First-principles data

Calculations on a (100) film of Pd2PtCo3O6 (about 13 Å thick (on the ordered crystal's own axes), with S for the outermost O) with PBE+U yield a N(E) within ~0.2 eV of EF of 0.229 states/eV per atom.
With PBEsol, we obtain for the (010) surface of In2SbBi (space group P21/m) (4.8 Å film) (remark: doubtful: the cells may differ in a second way, such as a distortion that only some of them made, so their differences needn't come from the stated change) a N(E) within ~0.2 eV of EF of 0.239 states/eV per atom.
Calculations on the neutral Mo vacancy (V_Mo) (next to 6 Se) in MoSSe (space group No. 187) (24-atom simulation cell, with respect to the elemental phases) with r²SCAN+rVV10 (remark: doubtful: it includes the strain energy of another functional's geometry) yield a defect formation enthalpy ΔHf of 5.46 eV.
Calculations on a two-dimensional crystal of S3SeSn2 (space group No. 8) (2-layer-thick film) with PBE+D3(BJ) (remark: doubtful) yield a valence band maximum below the vacuum level of 6.12 eV.
With BLYP, we obtain for GeNbSiTi (space group No. 59) (remark: doubtful: it includes the strain energy of another functional's geometry) an enthalpy of formation of -0.20 eV per atom.
With PBE, we obtain for the neutral Na vacancy (V_Na) (site 2 of 2) in Cd3Na2S4 (space group No. 215) (supercell of 36 atoms) a calculated maximum bandgap in the neighbourhood of the Fermi energy of 1.432 eV and a calculated energy of the lowest unoccupied state relative to the highest occupied state of 0.000 eV.
Calculations on a NbSi4W(100) slab (space group No. 12) (12.1 Å thick film) with PBE yield a mean nearest-neighbour (NN) spacing of 2.583 Å, a film thickness (nucleus to nucleus) of 10.44 Å and a minimum nearest-neighbour distance of 2.534 Å.
With HSE06@PBE, we obtain for a BaO6SbTa(11-20) slab (space group No. 149) (8.1 Å thick film) a valence band maximum below the vacuum level of 8.54 eV.